crystal  symmetry  system  functional  remark  result
GeO2(110) [P42/mnm]/CdS(110) [F-43m] stack  -  -  r2SCAN+rVV10 with HSE06 band edges  -  ΔEv (GeO2 relative to CdS) -2.24 eV; ΔEc (GeO2 relative to CdS) -0.596 eV
F-43m ZnSe(110) on Fm-3m MgO(100)  -  -  r2SCAN+rVV10  -  work of separation 0.291 J m-2; smallest cross-interface atomic separation 2.91 Å; interface dipole potential step ΔV 0.367 eV
Hf6RuSb2  P-62m  (11-21) surface  r2SCAN  -  E_surf 1.66 J m-2
Mn3Ta3N  I41md, no. 109  partner: MgO(001)  r2SCAN+rVV10  -  r2SCAN+rVV10 work of adhesion to MgO(001) 0.97 J m-2
KF(100) [Fm-3m]/Rb2HgO2(001) [I4/mmm] interface  -  -  r2SCAN+rVV10  -  work of separation 0.234 J m-2; smallest cross-interface atomic separation 2.74 Å; interface dipole potential step ΔV 0.622 eV
2D heterostructure MoTeSe/PtSe2  -  -  r2SCAN+rVV10 with HSE06 band edges  -  ΔEc (MoTeSe relative to PtSe2) -0.0860 eV
SrSnO3(001) [Pnma]/SnO2(100) [P42/mnm] stack  -  -  r2SCAN+rVV10 with HSE06 band edges  -  ΔEv (SrSnO3 relative to SnO2) -0.335 eV; ΔEc (SrSnO3 relative to SnO2) 0.386 eV
MgF2(100) [P42/mnm] contacted by Ru7B3(10-10) [P63mc]  -  -  r2SCAN+rVV10 with HSE06 band edges  this method failed a lab check: a barrier's change between two metals on one substrate  n-type SBH 3.04 eV; p-type SBH 6.59 eV